Calculated properties

Calculations on TbHg3 (P63/mmc) with DFT (r2SCAN) yield a reflectance at a wavelength of 450 nm of 58 %, a reflectance at a wavelength of 550 nm of 63 %, a reflectance at a wavelength of 633 nm of 71 % and a reflectance at a wavelength of 650 nm of 72 %.

With DFT (r2SCAN), we obtain for Hf3CuAu2Zn3 (P-62m, No. 189) a reflectance at a wavelength of 450 nm of 49 %, a reflectance at a wavelength of 550 nm of 57 %, a reflectance at a wavelength of 633 nm of 60 % and a reflectance at a wavelength of 650 nm of 60 %.

Calculations on CaCuGe3 (P2/m, No. 10) with DFT (r2SCAN) yield a reflectance at a wavelength of 450 nm of 54 %, a reflectance at a wavelength of 550 nm of 55 %, a reflectance at a wavelength of 633 nm of 54 % and a reflectance at a wavelength of 650 nm of 54 %.

Calculations on Ti3NbSn2C2 (P3m1) with DFT (r2SCAN) yield a reflectance at a wavelength of 450 nm of 49 %, a reflectance at a wavelength of 550 nm of 46 %, a reflectance at a wavelength of 633 nm of 45 % and a reflectance at a wavelength of 650 nm of 46 %.

Calculations on Y2Pd2Sn (Cmmm) with DFT (r2SCAN) yield a reflectance at a wavelength of 450 nm of 48 %, a reflectance at a wavelength of 550 nm of 47 %, a reflectance at a wavelength of 633 nm of 50 % and a reflectance at a wavelength of 650 nm of 50 %.

With DFT (r2SCAN), we obtain for YCu6O8Cl (Fm-3m, No. 225) a reflectance at a wavelength of 450 nm of 27 %, a reflectance at a wavelength of 550 nm of 25 %, a reflectance at a wavelength of 633 nm of 27 % and a reflectance at a wavelength of 650 nm of 28 %.

Calculations on Y3Mg3PdAg2 (P-62m, No. 189) with DFT (r2SCAN) yield a reflectance at a wavelength of 450 nm of 48 %, a reflectance at a wavelength of 550 nm of 66 %, a reflectance at a wavelength of 633 nm of 67 % and a reflectance at a wavelength of 650 nm of 67 %.

With DFT (r2SCAN), we obtain for CaNi2Cu10 (Fmmm, No. 69) a reflectance at a wavelength of 450 nm of 57 %, a reflectance at a wavelength of 550 nm of 62 %, a reflectance at a wavelength of 633 nm of 65 % and a reflectance at a wavelength of 650 nm of 66 %.

With DFT (r2SCAN), we obtain for Mo6ZnSi (Pm-3, No. 200) a reflectance at a wavelength of 450 nm of 57 %, a reflectance at a wavelength of 550 nm of 60 %, a reflectance at a wavelength of 633 nm of 59 % and a reflectance at a wavelength of 650 nm of 59 %.

With DFT (r2SCAN), we obtain for BaCu2Zn2As3 (Cmcm) a reflectance at a wavelength of 450 nm of 44 %, a reflectance at a wavelength of 550 nm of 41 %, a reflectance at a wavelength of 633 nm of 35 % and a reflectance at a wavelength of 650 nm of 33 %.

Calculations on SrMgAuGa2 (Imm2, No. 44) with DFT (r2SCAN) yield a reflectance at a wavelength of 450 nm of 60 %, a reflectance at a wavelength of 550 nm of 63 %, a reflectance at a wavelength of 633 nm of 53 % and a reflectance at a wavelength of 650 nm of 51 %.

With DFT (r2SCAN), we obtain for Ba2MgIr2Ga (Ibam, No. 72) a reflectance at a wavelength of 450 nm of 55 %, a reflectance at a wavelength of 550 nm of 52 %, a reflectance at a wavelength of 633 nm of 53 % and a reflectance at a wavelength of 650 nm of 54 %.

Calculations on Y5Ag4Zn (P4/mmm, No. 123) with DFT (r2SCAN) yield a reflectance at a wavelength of 450 nm of 36 %, a reflectance at a wavelength of 550 nm of 44 %, a reflectance at a wavelength of 633 nm of 51 % and a reflectance at a wavelength of 650 nm of 53 %.

With DFT (r2SCAN), we obtain for Ni3InSnS2 (R-3m, No. 166) a reflectance at a wavelength of 450 nm of 37 %, a reflectance at a wavelength of 550 nm of 43 %, a reflectance at a wavelength of 633 nm of 46 % and a reflectance at a wavelength of 650 nm of 46 %.

Calculations on NiGeTe (Pmn2_1, No. 31) with DFT (r2SCAN) yield a reflectance at a wavelength of 450 nm of 59 %, a reflectance at a wavelength of 550 nm of 59 %, a reflectance at a wavelength of 633 nm of 60 % and a reflectance at a wavelength of 650 nm of 60 %.

With DFT (r2SCAN), we obtain for NbWAl6 (P4/mmm) a reflectance at a wavelength of 450 nm of 55 %, a reflectance at a wavelength of 550 nm of 49 %, a reflectance at a wavelength of 633 nm of 51 % and a reflectance at a wavelength of 650 nm of 51 %.